formula & symmetry & system & theory & remark & result \\
\hline
nickel dioxide (NiO$_2$) & P6$_3$mc & free-standing 2D crystal, 4 layers & rVV10 & - & cleavage energy E$_{cl}$ 0.47 J/m^2 \\
Mg$_4$Rh$_2$SnGe & P$\bar{6}$m2 & (11$\bar{2}$0) surface, 8.8 Å film & r²SCAN & - & density of electronic states g(E) within roughly 0.2 eV on either side of the Fermi level 0.390 states/eV per atom \\
CsKZnSn & Ama2 & - & PET-OMAD-S (machine-learned potential) & without LO-TO splitting & top zone-centre optical mode 234 cm-1 \\
Na$_4$Cd$_4$P$_2$BiSb & Pm & - & vdW-DF2 & doubtful: it includes the strain energy of another functional's geometry & mixing energy relative to Na$_2$Cd$_2$PSb and Na$_2$Cd$_2$PBi in the R3m structure 0.883 meV atom⁻¹ \\
Cd$_2$CuP$_2$O$_8$ & P$\bar{1}$ & (001) surface, 6.5 Å film & HISS & - & VBM depth below vacuum 8.68 eV \\
CdZnTe2 & R3m & In substituting for Zn, 1 in 7 & PBEsol & doubtful & M$_{tot}$ per cell 0.236 μB; maximum atom-resolved spin moment 0.044 μB \\
KBaSb & P6$_3$/mmc & (11$\bar{2}$0) surface, 6.0 Å film & WC & doubtful: it includes the strain energy of another functional's geometry & γ$_{surf}$ 0.40 J/m^2 \\
Ga$_2$PAs & - & (110) thin film, about 10 Å thick & HISS & - & electron affinity 4.00 eV \\
W$_2$Si & Fddd & - & PBEsol & - & density of electronic states g(E) within roughly 0.4 eV on either side of the Fermi level 0.497 states/eV per atom \\
Zr$_2$Ti$_6$Si$_7$Ge & Cm & $\mathrm{Va_{Si}}^{×}$ defect (site 4 of 5), 32-atom cell, from the pure elements & HSE06 & doubtful: it includes the strain energy of another functional's geometry & E$_f$ 3.07 eV \\
CaNiN & P42/mmc & Cu substituting for Ni, 1 in 8 & LDA & doubtful: it includes the strain energy of another functional's geometry & substitution energy E$_{sub}$ 0.74 eV \\
RhCoPt$_2$ & R$\bar{3}$m & - & PET-OMat-S (machine-learned potential) & without LO-TO splitting & top zone-centre optical mode 246 cm-1 \\